Relaxed structures from a DFT study of interstitial Mn in MgZn7Se8 (F-43m)

They can include metastable forms and reference structures, such as a clean host or a free molecule. Learned potentials proposed many of the starting structures, and made any amorphous part.

A periodic cell (Mg4MnSe32Zn28, atomic moments summing to 3 μB), relaxed in r2SCAN with forces of up to 0.11 eV/Å left:
65
Lattice="0 11.4043 0 -11.4043 0 0 0 0 11.4043" pbc="T T T"
Zn -2.841 2.817 0.01
Zn -0.021 5.675 0.02
Zn -2.824 8.559 0.034
Mg -5.562 5.609 0.09
Zn -8.579 8.545 0.091
Se -4.304 1.422 1.412
Se -1.447 4.264 1.436
Se -10.034 7.119 1.448
Se -7.148 9.993 1.448
Se -1.439 9.969 1.448
Se -9.944 1.478 1.452
Se -7.16 4.233 1.464
Se -4.213 7.178 1.5
Zn -2.86 0.011 2.818
Zn -5.726 2.845 2.849
Zn -0.026 2.842 2.85
Zn -8.565 5.698 2.822
Zn -0.037 8.553 2.842
Zn -8.575 0.021 2.863
Zn -2.843 5.685 2.886
Zn -5.733 8.547 2.859
Se -7.167 1.465 4.232
Se -9.948 4.241 4.22
Se -1.436 7.147 4.249
Se -4.226 9.931 4.21
Se -10.04 9.999 4.233
Se -1.458 1.436 4.262
Se -4.31 4.285 4.276
Se -7.151 7.115 4.265
Mg -5.602 0.072 5.627
Zn -8.597 8.58 5.595
Zn -0.035 0.012 5.682
Zn -8.572 2.835 5.677
Zn -2.859 2.883 5.684
Mg -11.365 5.707 5.702
Zn -5.73 5.712 5.725
Zn -2.844 8.536 5.671
Se -7.295 10.162 6.94
Se -10.038 1.461 7.098
Se -7.146 4.249 7.109
Se -1.44 4.252 7.134
Se -4.215 7.088 7.102
Se -1.476 10.007 7.096
Se -4.224 1.49 7.169
Se -9.948 7.218 7.205
Zn -8.596 0.102 8.522
Zn -0.037 2.85 8.542
Zn -2.826 5.669 8.542
Zn -0.154 8.55 8.547
Zn -2.843 0.029 8.567
Zn -5.732 2.837 8.553
Zn -8.579 5.603 8.557
Mn -7.915 8.522 8.583
Zn -5.523 8.518 8.588
Se -4.214 4.2 9.921
Se -9.952 9.896 9.881
Se -7.15 1.432 9.988
Se -1.435 1.45 9.956
Se -10.037 4.248 9.978
Se -1.457 7.095 10.008
Se -4.211 10.001 10.017
Se -7.287 6.896 10.204
Zn -8.564 2.88 11.398
Mg -11.365 11.4 11.394
Zn -5.727 11.379 11.393

A periodic cell (Mg4MnSe32Zn28, atomic moments summing to 3 μB), relaxed in r2SCAN:
65
Lattice="0 11.4043 0 -11.4043 0 0 0 0 11.4043" pbc="T T T"
Mg -11.356 0.029 0.02
Zn -8.568 2.882 0.009
Mg -5.666 5.721 0.028
Zn -0.001 5.732 0.025
Se -4.36 1.539 1.349
Se -1.403 4.226 1.373
Se -9.982 7.158 1.442
Se -7.165 9.998 1.377
Se -1.603 10.086 1.362
Se -9.92 1.477 1.495
Se -7.181 4.294 1.452
Se -4.188 7.181 1.518
Zn -2.953 0.182 2.774
Zn -5.778 2.879 2.844
Zn -2.874 5.496 2.835
Zn -5.791 8.587 2.816
Zn -8.523 0.006 2.877
Zn -11.399 2.862 2.88
Zn -8.57 5.731 2.858
Zn -11.324 8.523 3.004
Mn -2.345 8.627 3.287
Se -4.328 10.039 4.131
Se -9.883 4.208 4.247
Se -7.131 1.448 4.261
Se -1.44 1.438 4.272
Se -4.334 4.219 4.3
Se -1.424 6.705 4.336
Se -7.124 7.141 4.28
Se -9.906 10.018 4.337
Zn -11.402 0.014 5.71
Mg -5.673 0.025 5.748
Zn -8.512 2.827 5.717
Zn -2.833 2.868 5.724
Zn -5.675 5.733 5.709
Zn -8.513 8.572 5.731
Zn -2.694 8.57 5.743
Mg -11.235 5.571 5.855
Se -9.978 1.45 7.13
Se -7.113 4.301 7.123
Se -4.246 7.181 7.101
Se -4.215 1.481 7.192
Se -1.446 4.219 7.216
Se -9.899 7.196 7.213
Se -7.152 9.977 7.178
Se -1.378 10.031 7.199
Zn -2.846 5.739 8.524
Zn -5.716 8.547 8.526
Zn -8.565 0.032 8.552
Zn -2.836 0.012 8.592
Zn -11.399 2.833 8.593
Zn -5.702 2.881 8.555
Zn -8.521 5.701 8.588
Zn -11.392 8.578 8.592
Se -4.24 4.294 9.919
Se -4.329 10.002 9.944
Se -7.147 1.471 9.967
Se -1.444 1.454 9.972
Se -9.985 4.302 9.988
Se -1.428 7.147 9.984
Se -7.127 7.163 9.964
Se -9.929 9.967 9.956
Zn -2.858 2.878 11.34
Zn -2.895 8.594 11.326
Zn -5.737 0.026 11.38
Zn -8.567 8.537 11.384

A periodic cell (Mg4MnSe32Zn28, charge +1, atomic moments summing to 3.8 μB), relaxed in r2SCAN:
65
Lattice="0 11.4043 0 -11.4043 0 0 0 0 11.4043" pbc="T T T"
Mg -11.374 0.014 0.005
Zn -2.855 2.817 0.017
Zn -8.556 2.851 0.02
Zn -0.036 5.675 0.025
Mg -5.566 5.621 0.077
Zn -8.599 8.496 0.188
Se -4.31 1.417 1.415
Se -1.453 4.261 1.439
Se -7.13 9.977 1.449
Se -1.458 9.97 1.424
Se -9.939 1.466 1.466
Se -7.158 4.244 1.453
Se -10.063 7.095 1.495
Se -4.193 7.178 1.474
Zn -2.857 0.013 2.819
Zn -0.023 2.839 2.849
Zn -5.725 2.854 2.842
Zn -8.552 5.68 2.845
Zn -5.68 8.547 2.849
Zn -0.101 8.553 2.85
Zn -8.561 0.013 2.859
Zn -2.857 5.68 2.885
Se -7.164 1.47 4.228
Se -9.94 4.23 4.224
Se -4.2 9.925 4.225
Se -10.066 10.008 4.205
Se -1.456 1.436 4.263
Se -4.316 4.284 4.282
Se -7.127 7.131 4.254
Se -1.464 7.141 4.272
Zn -8.597 8.614 5.515
Mg -5.572 0.093 5.604
Zn -0.039 0.017 5.68
Zn -8.56 2.843 5.682
Zn -2.859 2.883 5.683
Mg -11.371 5.69 5.682
Zn -5.726 5.712 5.721
Zn -2.841 8.533 5.718
Se -7.294 10.189 6.916
Se -10.063 1.493 7.091
Se -7.132 4.252 7.128
Se -1.453 4.271 7.131
Se -4.256 7.106 7.124
Se -1.417 9.976 7.124
Se -4.199 1.475 7.175
Se -9.87 7.177 7.174
Zn -8.597 0.186 8.492
Zn -0.1 2.841 8.548
Zn -2.823 5.7 8.539
Mn -8.039 8.562 8.538
Zn -5.681 2.848 8.551
Zn -8.6 5.512 8.614
Zn -5.597 8.527 8.57
Zn -0.042 8.546 8.552
Zn -2.848 11.379 8.564
Se -4.196 4.223 9.923
Se -9.872 9.928 9.923
Se -7.126 1.446 9.974
Se -1.47 1.422 9.959
Se -10.067 4.202 10.009
Se -1.412 7.121 9.978
Se -4.262 9.977 9.995
Se -7.3 6.927 10.179
Zn -2.825 8.56 11.395
Zn -5.723 11.386 11.393

A periodic cell (Mg4MnSe32Zn28, charge +1, atomic moments summing to 3.8 μB), relaxed in r2SCAN with forces of up to 0.11 eV/Å left:
65
Lattice="0 11.4043 0 -11.4043 0 0 0 0 11.4043" pbc="T T T"
Se -4.486 1.557 1.207
Se -1.433 4.222 1.43
Se -7.209 4.305 1.405
Se -9.986 7.12 1.403
Se -4.234 7.152 1.44
Se -7.135 9.935 1.418
Se -1.43 9.915 1.427
Se -9.923 1.454 1.454
Mn -2.818 2.349 2.818
Zn -5.854 2.894 2.797
Zn -2.849 5.738 2.843
Zn -8.536 5.753 2.828
Zn -11.402 8.527 2.828
Zn -5.679 8.536 2.841
Zn -2.823 11.303 2.821
Zn -8.548 11.375 2.834
Zn -11.243 2.889 2.896
Se -7.168 1.443 4.219
Se -1.446 7.152 4.23
Se -4.229 9.927 4.228
Se -4.253 4.222 4.25
Se -9.869 4.312 4.259
Se -7.093 7.124 4.265
Se -9.954 9.936 4.254
Se -1.21 1.553 4.484
Mg -5.675 0.006 5.671
Zn -8.549 2.826 5.685
Mg -11.374 5.729 5.704
Zn -5.743 5.707 5.741
Zn -8.518 8.536 5.704
Zn -2.845 8.534 5.678
Zn -11.288 11.262 5.803
Zn -2.799 2.893 5.85
Se -9.949 1.416 7.128
Se -7.125 4.242 7.114
Se -4.27 7.126 7.092
Se -1.421 9.933 7.134
Se -7.134 9.954 7.131
Se -4.224 1.445 7.161
Se -1.41 4.306 7.205
Se -9.917 7.172 7.164
Zn -11.389 2.83 8.538
Zn -5.697 2.828 8.536
Zn -8.538 5.689 8.533
Zn -2.836 5.752 8.532
Zn -5.709 8.537 8.519
Zn -8.531 11.386 8.53
Zn -2.841 11.375 8.54
Zn -11.375 8.537 8.57
Se -7.131 1.417 9.946
Se -1.46 1.453 9.918
Se -4.266 4.309 9.863
Se -7.171 7.172 9.915
Se -9.936 9.964 9.932
Se -9.965 4.257 9.958
Se -1.408 7.119 9.981
Se -4.256 9.937 9.952
Zn -2.899 2.891 11.238
Zn -5.801 11.266 11.288
Mg -11.399 0.01 11.394
Zn -8.544 2.831 11.381
Zn -11.359 5.704 11.355
Mg -5.708 5.728 11.37
Zn -8.574 8.541 11.374
Zn -2.83 8.527 11.399

A periodic cell (Mg4MnSe32Zn28, atomic moments summing to 3 μB), relaxed in r2SCAN:
65
Lattice="0 11.4043 0 -11.4043 0 0 0 0 11.4043" pbc="T T T"
Mg -0.007 0.015 0.004
Se -9.834 1.396 1.402
Se -1.42 4.671 1.39
Se -9.934 7.162 1.413
Se -4.285 7.216 1.436
Se -7.106 9.97 1.411
Se -4.366 1.336 1.532
Se -7.152 4.239 1.451
Se -1.48 9.963 1.469
Mn -2.307 2.682 2.322
Zn -11.303 2.814 2.712
Zn -8.573 5.673 2.842
Zn -0.008 8.553 2.82
Zn -8.509 11.373 2.847
Zn -5.753 2.843 2.888
Zn -2.892 5.865 2.889
Zn -5.754 8.522 2.852
Zn -2.955 11.258 2.94
Se -9.956 4.204 4.214
Se -9.959 9.959 4.248
Se -7.179 1.446 4.272
Se -4.262 4.293 4.261
Se -7.153 7.094 4.276
Se -1.44 7.215 4.282
Se -4.325 9.845 4.319
Se -1.545 1.321 4.365
Zn -8.562 2.858 5.692
Zn -5.725 5.697 5.721
Mg 0.001 5.678 5.668
Zn -8.566 8.525 5.705
Zn -11.352 11.355 5.702
Mg -5.73 11.389 5.728
Zn -2.889 2.84 5.751
Zn -2.856 8.524 5.751
Se -9.954 1.411 7.104
Se -7.129 4.262 7.125
Se -9.954 7.138 7.149
Se -4.279 7.093 7.149
Se -1.414 9.97 7.102
Se -4.276 1.446 7.178
Se -1.454 4.238 7.151
Se -7.181 9.913 7.174
Zn -11.377 2.838 8.507
Zn -8.539 5.705 8.533
Zn -11.392 8.568 8.521
Zn -2.852 11.371 8.506
Zn -5.697 2.858 8.562
Zn -2.847 5.672 8.575
Zn -5.712 8.524 8.557
Zn -8.568 11.377 8.563
Se -1.406 1.394 9.829
Se -9.953 4.264 9.949
Se -7.152 7.135 9.948
Se -1.415 7.16 9.93
Se -7.109 1.41 9.952
Se -4.216 4.198 9.956
Se -9.954 9.932 9.95
Se -4.257 9.959 9.953
Zn -2.711 2.807 11.307
Zn -11.286 5.815 11.285
Zn -8.509 2.841 11.375
Mg -5.67 5.678 11.399
Zn -8.523 8.566 11.386
Zn -2.829 8.55 11.4
Zn -5.706 11.356 11.352

A periodic cell (Mg4MnSe32Zn28, atomic moments summing to 3.1 μB), relaxed in r2SCAN:
65
Lattice="0 11.4043 0 -11.4043 0 0 0 0 11.4043" pbc="T T T"
Se -4.27 1.397 1.368
Se -9.942 1.461 1.44
Se -1.391 4.263 1.362
Se -10.01 7.138 1.371
Se -4.275 7.128 1.441
Se -7.141 10.011 1.363
Se -7.161 4.245 1.474
Se -1.461 9.948 1.463
Zn -2.858 0.014 2.836
Zn -5.696 2.759 2.819
Zn -0.013 2.835 2.824
Zn -8.65 5.708 2.818
Zn -2.754 5.682 2.817
Zn -11.394 8.554 2.837
Zn -5.724 8.644 2.82
Zn -8.565 11.392 2.824
Mn -5.61 5.787 3.467
Se -4.062 4.052 4.135
Se -7.35 7.333 4.139
Se -7.175 1.437 4.228
Se -9.97 4.228 4.227
Se -1.445 7.173 4.226
Se -4.234 9.957 4.227
Se -1.409 1.409 4.26
Se -9.991 9.997 4.26
Zn -11.399 0.004 5.681
Zn -8.535 2.869 5.678
Mg -0.003 5.702 5.686
Zn -2.875 8.53 5.685
Mg -5.702 11.402 5.685
Zn -2.751 2.758 5.808
Zn -8.645 8.653 5.807
Zn -5.682 5.72 5.86
Se -9.968 1.435 7.088
Se -1.43 9.975 7.089
Se -4.247 1.435 7.174
Se -7.142 4.263 7.166
Se -1.444 4.26 7.181
Se -9.972 7.159 7.173
Se -4.248 7.161 7.198
Se -7.147 9.964 7.18
Zn -8.569 0.024 8.537
Zn -11.38 2.838 8.534
Zn -0.032 8.569 8.546
Zn -2.838 11.372 8.546
Zn -5.708 2.831 8.567
Zn -8.573 5.701 8.563
Zn -2.847 5.704 8.587
Zn -5.707 8.562 8.588
Se -1.443 1.445 9.914
Se -4.235 4.22 9.937
Se -7.186 7.171 9.938
Se -9.961 9.961 9.916
Se -7.138 1.422 9.966
Se -9.986 4.274 9.963
Se -1.426 7.137 9.979
Se -4.272 9.981 9.98
Mg -5.729 5.677 11.345
Zn -5.708 0.006 11.366
Zn -8.564 2.848 11.368
Zn -2.835 2.823 11.377
Zn -11.401 5.705 11.366
Zn -8.582 8.571 11.379
Zn -2.829 8.579 11.386
Mg -0.004 11.403 11.398

A periodic cell (Mg4MnSe32Zn28, charge +2, atomic moments summing to 4.5 μB), relaxed in r2SCAN:
65
Lattice="0 11.4043 0 -11.4043 0 0 0 0 11.4043" pbc="T T T"
Zn -5.677 0.018 0.022
Zn -8.551 2.844 0.028
Zn -2.858 2.84 0.014
Zn -0.026 5.674 0.023
Zn -2.853 8.552 0.025
Mg -0.071 0.082 0.072
Mg -5.617 5.629 0.071
Zn -8.567 8.541 0.189
Se -4.269 1.43 1.435
Se -1.433 4.263 1.433
Se -7.102 9.998 1.443
Se -9.938 1.466 1.47
Se -7.16 4.239 1.457
Se -10.01 7.094 1.459
Se -4.228 7.162 1.468
Se -1.458 9.942 1.458
Zn -8.549 0.017 2.849
Zn -2.841 0.005 2.843
Zn -5.695 2.853 2.844
Zn -8.548 5.67 2.85
Zn -5.673 8.552 2.847
Zn -0.01 2.844 2.856
Zn -2.858 5.678 2.858
Zn -0.032 8.55 2.855
Se -7.163 1.469 4.226
Se -9.938 4.233 4.232
Se -7.096 7.103 4.243
Se -1.473 7.162 4.233
Se -4.227 9.944 4.227
Se -10.001 10.003 4.246
Se -1.432 1.43 4.267
Se -4.272 4.263 4.272
Zn -8.55 8.549 5.513
Mg -5.61 0.089 5.612
Mg -0.071 5.629 5.619
Zn -0.024 0.018 5.679
Zn -8.55 2.845 5.675
Zn -2.841 2.854 5.693
Zn -5.681 5.678 5.683
Zn -2.854 8.553 5.68
Se -10.001 1.452 7.097
Se -7.105 4.252 7.104
Se -9.968 7.134 7.129
Se -4.252 7.107 7.104
Se -7.121 9.985 7.115
Se -1.444 9.996 7.104
Se -4.223 1.47 7.161
Se -1.457 4.239 7.161
Zn -2.855 0.011 8.549
Zn -8.549 0.184 8.548
Zn -5.674 2.847 8.548
Zn -2.852 5.672 8.547
Mn -8.54 8.568 8.539
Zn -0.031 2.841 8.552
Zn -8.565 5.511 8.559
Zn -5.542 8.54 8.558
Zn -0.179 8.539 8.56
Se -1.473 1.462 9.938
Se -4.231 4.232 9.938
Se -7.097 1.454 9.999
Se -10.007 4.24 10.006
Se -7.145 7.128 9.977
Se -1.457 7.098 10.004
Se -9.969 9.975 9.97
Se -4.256 9.995 9.996

A periodic cell (Mg8MnSe64Zn56, charge +1, atomic moments summing to 3.8 μB), relaxed in r2SCAN:
129
Lattice="-11.4043 0 11.4043 0 11.4043 11.4043 -11.4043 11.4043 0" pbc="T T T"
Mn -11.399 11.396 3.434
Se -9.753 9.751 4.129
Se -13.049 13.048 4.133
Se -4.297 4.295 4.271
Se -7.104 7.103 4.276
Zn -8.554 2.849 5.705
Mg -11.395 5.685 5.71
Zn -5.699 5.699 5.718
Mg -0.005 5.707 5.704
Zn -14.239 8.571 5.683
Zn -2.85 8.554 5.702
Mg -5.691 11.393 5.706
Zn -8.573 14.236 5.677
Zn -2.964 2.964 5.83
Zn -8.444 8.442 5.828
Zn -11.412 11.413 5.872
Se -7.132 4.271 7.137
Se -4.274 7.129 7.136
Se -9.948 7.128 7.198
Se -7.13 9.945 7.198
Se -12.85 9.963 7.176
Se -9.963 12.849 7.177
Se -15.681 12.86 7.198
Se -12.861 15.678 7.2
Zn -5.729 2.869 8.585
Zn -8.537 5.678 8.585
Zn -2.871 5.727 8.585
Zn -5.681 8.534 8.585
Zn -11.398 8.55 8.577
Zn -14.263 11.415 8.583
Zn -8.549 11.397 8.581
Zn -11.416 14.262 8.585
Se -9.984 4.253 9.992
Se -12.841 7.13 9.962
Se -7.153 7.148 9.963
Se -9.941 9.938 9.957
Se -15.679 9.968 9.964
Se -4.259 9.978 9.991
Se -18.554 12.824 9.995
Se -7.131 12.835 9.967
Se -12.867 12.864 9.962
Se -15.656 15.651 9.962
Se -9.972 15.677 9.968
Se -12.829 18.548 9.995
Zn -8.534 2.876 11.401
Zn -11.394 5.74 11.37
Zn -8.548 8.548 11.409
Zn -2.877 8.532 11.402
Zn -14.254 8.557 11.4
Zn -17.073 11.416 11.374
Mg -11.402 11.4 11.412
Zn -5.736 11.39 11.376
Zn -14.26 14.26 11.413
Zn -8.557 14.253 11.403
Mg -17.106 17.101 11.428
Zn -11.418 17.075 11.379
Se -12.872 4.341 12.748
Se -9.98 7.129 12.827
Se -15.65 7.156 12.847
Se -18.466 9.933 12.752
Se -7.133 9.976 12.83
Se -15.679 12.827 12.83
Se -4.341 12.869 12.752
Se -12.831 15.674 12.832
Se -9.937 18.465 12.757
Se -12.865 9.941 12.863
Se -21.386 12.822 12.94
Se -9.944 12.862 12.863
Se -18.572 15.637 12.883
Se -7.161 15.647 12.851
Se -15.642 18.568 12.881
Se -12.831 21.378 12.934
Zn -11.471 3.018 14.195
Zn -19.788 11.337 14.197
Zn -3.016 11.464 14.199
Zn -11.348 19.789 14.202
Zn -14.266 5.727 14.255
Zn -8.559 5.718 14.256
Zn -17.084 8.541 14.256
Zn -11.406 8.556 14.254
Zn -5.718 8.558 14.256
Zn -14.252 11.403 14.254
Zn -8.556 11.407 14.255
Zn -17.094 14.248 14.26
Zn -11.402 14.251 14.255
Zn -5.725 14.265 14.258
Zn -14.25 17.093 14.259
Zn -8.541 17.086 14.261
Se -12.865 7.16 15.647
Se -15.644 9.939 15.646
Se -18.557 12.845 15.645
Se -7.163 12.863 15.649
Se -9.941 15.64 15.648
Se -21.362 15.653 15.639
Se -15.659 21.359 15.644
Se -9.979 9.977 15.678
Se -12.83 12.826 15.678
Se -15.676 15.673 15.679
Se -18.539 18.535 15.678
Se -12.85 18.55 15.651
Zn -8.56 8.558 17.106
Zn -11.405 11.404 17.101
Mg -5.714 11.407 17.112
Zn -14.252 14.25 17.105
Zn -17.11 17.105 17.093
Se -12.831 9.975 18.531
Se -9.98 12.826 18.531
Se -18.546 15.666 18.497
Se -15.673 18.54 18.497
Se -15.644 12.855 18.562
Se -12.86 15.638 18.564
Se -21.357 18.567 18.562
Se -18.572 21.351 18.564
Zn -11.409 8.554 19.947
Zn -14.255 11.402 19.947
Zn -8.559 11.405 19.949
Zn -11.405 14.249 19.949
Zn -17.12 14.252 19.927
Zn -19.961 17.096 19.929
Zn -14.257 17.116 19.929
Zn -17.101 19.956 19.932
Se -12.866 12.86 21.345
Se -15.666 15.659 21.304
Se -18.552 18.545 21.31
Se -21.349 21.343 21.342
Zn -14.276 14.276 22.749
Mg -11.404 11.4 22.775
Mg -17.107 17.102 22.793
Zn -19.94 19.938 22.755

A periodic cell (Mg8MnSe64Zn56, atomic moments summing to 3 μB), relaxed in r2SCAN:
129
Lattice="-11.4043 0 11.4043 0 11.4043 11.4043 -11.4043 11.4043 0" pbc="T T T"
Zn -2.826 2.83 0.017
Mg -5.55 5.58 0.143
Zn -8.598 8.555 0.187
Zn -5.702 2.828 2.881
Zn -8.553 5.702 2.856
Zn -2.821 5.693 2.885
Zn -11.44 8.565 2.891
Zn -5.703 8.557 2.862
Zn -14.245 11.405 2.851
Zn -8.557 11.426 2.88
Zn -11.396 14.248 2.863
Se -4.271 4.268 4.288
Se -7.129 7.128 4.277
Se -9.981 9.982 4.286
Se -12.825 12.824 4.286
Mg -5.637 0.028 5.665
Zn -8.559 2.858 5.702
Mg -11.399 5.701 5.703
Zn -5.703 5.704 5.702
Zn -14.226 8.553 5.707
Zn -8.554 8.557 5.705
Zn -11.398 11.407 5.715
Mg -5.7 11.405 5.708
Zn -8.549 14.24 5.703
Zn -14.244 14.257 5.712
Mg -11.391 17.101 5.714
Se -7.132 4.276 7.127
Se -4.28 7.133 7.126
Se -12.82 9.979 7.136
Se -9.98 12.834 7.136
Se -9.944 7.161 7.161
Se -7.163 9.949 7.163
Se -15.635 12.864 7.176
Se -12.86 15.655 7.167
Zn -8.588 0.075 8.526
Zn -0.127 8.578 8.548
Zn -11.422 2.869 8.567
Zn -5.709 2.855 8.551
Zn -14.211 5.691 8.557
Zn -8.553 5.707 8.553
Zn -2.866 5.702 8.55
Zn -16.928 8.482 8.615
Zn -11.397 8.555 8.557
Zn -5.706 8.561 8.554
Zn -14.222 11.416 8.559
Zn -8.552 11.412 8.555
Zn -2.872 11.43 8.566
Zn -5.703 14.245 8.553
Zn -11.405 14.259 8.562
Se -7.162 7.165 9.945
Se -9.944 9.95 9.947
Se -15.658 15.646 9.943
Se -9.987 15.693 9.945
Se -9.972 4.273 9.98
Se -12.809 7.121 9.99
Se -15.617 9.999 10.002
Se -4.286 9.988 9.982
Se -18.538 12.822 9.972
Se -7.132 12.839 9.983
Se -12.856 12.876 9.955
Se -12.867 18.532 9.996
Zn -11.39 5.694 11.414
Mg -5.706 5.706 11.401
Zn -14.218 8.557 11.415
Zn -8.554 8.56 11.403
Zn -2.875 8.567 11.42
Mg -22.782 11.381 11.404
Zn -17.106 11.395 11.396
Mg -11.396 11.415 11.403
Zn -5.711 11.414 11.408
Zn -19.955 14.255 11.406
Zn -14.26 14.261 11.405
Zn -8.558 14.292 11.384
Zn -11.404 17.105 11.39
Se -12.817 4.269 12.844
Se -9.977 7.13 12.831
Se -7.135 9.986 12.833
Se -15.695 12.835 12.823
Se -4.274 12.825 12.84
Se -9.946 12.893 12.846
Se -12.841 15.691 12.821
Se -15.596 7.179 12.906
Se -18.529 10.011 12.87
Se -12.863 9.966 12.864
Se -21.348 12.856 12.863
Se -18.567 15.647 12.858
Se -7.159 15.611 12.908
Se -10.055 18.516 12.905
Se -15.664 18.57 12.868
Se -12.858 21.352 12.86
Zn -8.552 5.701 14.248
Zn -11.432 8.549 14.228
Zn -14.265 11.421 14.25
Zn -8.561 11.433 14.231
Zn -11.41 14.274 14.241
Zn -5.716 8.56 14.256
Zn -17.109 14.266 14.258
Zn -14.262 17.114 14.253
Se -15.646 9.953 15.645
Se -10.048 10.024 15.61
Se -9.946 15.644 15.647
Se -15.628 21.332 15.643
Se -12.844 7.162 15.669
Se -18.555 12.867 15.655
Se -12.85 12.86 15.664
Se -7.168 12.852 15.662
Se -21.342 15.647 15.656
Se -15.693 15.697 15.677
Se -18.546 18.534 15.677
Se -12.87 18.554 15.659
Zn -8.631 8.591 16.967
Zn -14.264 8.559 17.1
Zn -11.435 11.439 17.087
Zn -14.27 14.278 17.103
Zn -17.116 17.127 17.125
Se -18.703 21.482 18.393
Se -12.872 10.024 18.515
Se -10.025 12.866 18.525
Se -18.512 15.649 18.515
Se -15.604 18.498 18.513
Se -15.647 12.872 18.562
Se -12.854 15.64 18.561
Se -21.391 18.654 18.577
Zn -19.886 17.089 19.93
Mn -19.323 19.733 19.982
Se -15.609 15.619 21.338
Se -21.319 21.289 21.326
Se -12.843 12.845 21.364
Se -18.687 18.332 21.76

A periodic cell (Mg8MnSe64Zn56, charge +2, atomic moments summing to 4.5 μB), relaxed in r2SCAN:
129
Lattice="-11.4043 0 11.4043 0 11.4043 11.4043 -11.4043 11.4043 0" pbc="T T T"
Mg -5.703 5.697 0.006
Zn -2.848 0.027 2.834
Zn -0.032 2.844 2.834
Zn -5.707 2.86 2.847
Zn -8.546 5.7 2.846
Zn -2.864 5.703 2.846
Zn -5.704 8.542 2.845
Zn -11.38 8.557 2.835
Zn -8.562 11.375 2.834
Se -4.277 4.271 4.269
Se -7.132 7.126 4.269
Se -9.984 9.977 4.27
Se -12.831 12.824 4.27
Mg -5.705 0.011 5.698
Zn -2.856 2.851 5.688
Mg -11.389 5.695 5.699
Zn -5.706 5.7 5.682
Mg -0.017 5.699 5.695
Zn -14.245 8.565 5.712
Zn -8.555 8.55 5.688
Zn -11.406 11.405 5.694
Mg -5.702 11.384 5.696
Zn -8.567 14.243 5.709
Se -7.131 4.273 7.113
Se -4.28 7.124 7.112
Se -9.955 7.169 7.146
Se -7.174 9.95 7.145
Se -12.827 9.982 7.126
Se -9.986 12.824 7.124
Se -15.64 12.853 7.146
Se -12.859 15.635 7.145
Zn -5.701 2.846 8.507
Zn -8.56 5.705 8.507
Zn -2.848 5.699 8.506
Zn -11.405 8.556 8.545
Zn -5.708 8.558 8.506
Zn -14.255 11.407 8.547
Zn -8.557 11.404 8.544
Zn -11.408 14.254 8.546
Zn -14.249 5.694 8.588
Zn -17.117 8.561 8.589
Zn -0.012 8.568 8.56
Zn -2.838 11.396 8.56
Zn -5.697 14.246 8.586
Zn -8.565 17.114 8.587
Se -7.189 7.185 9.902
Se -9.956 9.954 9.932
Se -12.854 12.852 9.935
Se -15.623 15.619 9.901
Se -9.986 4.295 9.96
Se -12.829 7.136 9.976
Se -15.673 9.98 9.976
Se -4.303 9.979 9.962
Se -18.515 12.823 9.96
Se -7.14 12.825 9.976
Se -9.984 15.669 9.976
Se -12.829 18.506 9.962
Mg -5.705 5.698 11.23
Zn -8.66 2.747 11.278
Zn -2.756 8.651 11.275
Zn -11.437 5.695 11.394
Zn -14.262 8.551 11.406
Zn -8.57 8.566 11.374
Zn -17.117 11.375 11.394
Mg -11.405 11.401 11.398
Zn -5.701 11.433 11.397
Zn -14.245 14.241 11.376
Zn -2.85 14.249 11.398
Zn -8.554 14.258 11.405
Zn -11.379 17.11 11.398
Zn -8.56 19.959 11.399
Mg -11.408 22.802 11.406
Se -12.841 4.273 12.824
Se -10.011 7.153 12.801
Se -18.535 9.967 12.824
Se -7.159 10.003 12.803
Se -15.659 12.8 12.804
Se -4.28 12.835 12.825
Se -18.564 15.65 12.85
Se -12.807 15.651 12.806
Se -9.974 18.528 12.825
Se -15.648 7.16 12.857
Se -12.865 9.945 12.852
Se -21.351 12.861 12.867
Se -9.95 12.861 12.852
Se -7.166 15.643 12.859
Se -15.66 18.554 12.853
Se -12.871 21.341 12.867
Zn -8.712 5.717 14.245
Zn -5.722 8.707 14.25
Zn -17.097 14.1 14.249
Zn -11.443 8.557 14.259
Zn -14.255 11.371 14.258
Zn -8.562 11.439 14.26
Zn -11.375 14.249 14.26
Mn -17.112 17.1 14.307
Zn -14.105 17.092 14.252
Se -12.873 7.155 15.645
Se -15.651 9.934 15.642
Se -7.161 12.866 15.646
Se -9.94 15.645 15.643
Se -9.998 9.99 15.663
Se -18.589 12.84 15.654
Se -12.82 12.812 15.665
Se -21.369 15.623 15.65
Se -15.654 15.646 15.719
Se -18.565 18.557 15.717
Se -12.846 18.583 15.657
Se -15.627 21.364 15.653
Zn -14.257 8.552 17.1
Zn -11.409 11.403 17.123
Zn -8.557 14.252 17.101
Zn -8.699 8.693 17.246
Zn -14.123 14.118 17.241
Zn -17.11 17.107 17.287
Se -12.835 9.973 18.532
Se -9.981 12.826 18.532
Se -15.664 12.84 18.583
Se -18.558 15.654 18.567
Se -12.847 15.657 18.585
Se -21.374 18.548 18.584
Se -15.659 18.553 18.568
Se -18.555 21.366 18.586
Zn -8.575 11.41 19.964
Zn -11.401 14.236 19.964
Se -21.356 21.349 21.349
Se -12.861 12.854 21.351
Se -15.647 15.642 21.355
Se -18.568 18.563 21.357
